Q: What does r2SCAN + transition-state theory with a kT/h prefactor give for oxygen vacancy (V_O) close to the interface between amorphous HfO₂ and amorphous InGaZn₄O₇ (6.6 Å into the amorphous InGaZn4O7 from interface 2, total charge +1, reaction: H in the O vacancy → the vacancy + H on a nearby anion) (remark: one path at one site in one model; an end point may not be fully relaxed; the path dips below its start; not checked against measurements)?
A: The decadic logarithm of the forward rate constant in 1/s, corrected for zero-point energy, at 125 °C is -2.4 and the decadic logarithm of the forward rate constant in 1/s, corrected for zero-point energy, at 400 °C is 4.1.